Computed values

chalcopyrite BeGeN2, vacant N site (Va_N); DD-RSH-CAM (remark: further charges may be stable); transition level above valence band (+3/+1) 0.49 eV; transition level below conduction band (+3/+1) 4.65 eV; transition level above valence band (+1/0) 3.69 eV; transition level below conduction band (+1/0) 1.44 eV; transition level above valence band (0/-1) 4.35 eV; transition level below conduction band (0/-1) 0.79 eV